DFT results

According to PET-OMat-S (machine-learned potential), NiRhCu₆ in P4/mmm, No. 123 has a lowest optical phonon at the zone centre (negative if imaginary) of 109.4 cm⁻¹.